| crystal | case | method | remark | peak total electron-impact ionization cross section [Å²] | electron energy at the peak of the ionization cross section [eV] |
|---|---|---|---|---|---|
| gaseous TaCl2(OEt) | name: dichloro(ethoxo)tantalum | binary-encounter-Bethe (BEB) theory on Hartree-Fock orbitals with an ωB97M-V threshold | not checked against measurements; Hartree-Fock's electronic state may differ from DFT's; spin-contaminated | 17.5 | 74 |